Calculated properties

[HSE06] SbAsN2O2 in P1: energy of mixing from SbNO and AsNO in the Cc structure = -8.804 meV/atom